{"formula": "thermal ALD of CoSi2 on Si-terminated CoSi2(111) using Co2(CO)8, SiCl4 and H2 in sequence", "case": "doses: 10 Pa for 2 s then 100 Pa for 10 s then 100 Pa for 10 s, with 5 s purges", "xc": "a mean-field microkinetic model on RPBE//rev-vdW-DF2 (worse than guessing on published processes)", "remark": "this model missed its lab check; growth from the precursor alone may be false; the model has no sink for the precursor's carbon, so any that stays limits growth; self-limited growth, off the film's composition; not yet steady", "net Co growth per cycle (300 °C) [atoms/nm²]": 0.50, "net Si growth per cycle (300 °C) [atoms/nm²]": 0.00}
{"formula": "thermal ALD of CoSi on Co/Si-terminated CoSi(100) from CoH(PF3)4, then SiH2I2", "case": "doses: 10 Pa for 2 s then 100 Pa for 10 s, with 5 s purges", "xc": "a mean-field microkinetic model on r²SCAN+rVV10//rev-vdW-DF2 (worse than guessing on published processes)", "remark": "this model missed its lab check; growth from the precursor alone may be false; the slab's lower magnetic state isn't used; no growth of CoSi, with solid SiP favoured; that may be false, as this functional puts deposition too far uphill", "net Co growth per cycle (100 °C) [atoms/nm²]": 0.00, "net Si growth per cycle (100 °C) [atoms/nm²]": 0.00, "net Co growth per cycle (200 °C) [atoms/nm²]": 0.00, "net Si growth per cycle (200 °C) [atoms/nm²]": 0.00, "net Co growth per cycle (300 °C) [atoms/nm²]": 0.00, "net Si growth per cycle (300 °C) [atoms/nm²]": 0.00}
{"formula": "thermal ALD Co on Co(0001), pulse sequence CoCl2 → O2 → H2", "case": "doses: 10 Pa for 2 s then 100 Pa for 10 s then 100 Pa for 10 s, with 5 s purges", "xc": "a mean-field microkinetic model on r²SCAN+rVV10//rev-vdW-DF2 (worse than guessing on published processes)", "remark": "this model missed its lab check; growth may be false or begin too cold, as the functionals may put it too far downhill; self-limited growth", "net Co growth per cycle (100 °C) [atoms/nm²]": 2.6, "net Co growth per cycle (200 °C) [atoms/nm²]": 4.7, "net Co growth per cycle (300 °C) [atoms/nm²]": 4.3, "net Co growth per cycle (400 °C) [atoms/nm²]": 4.1}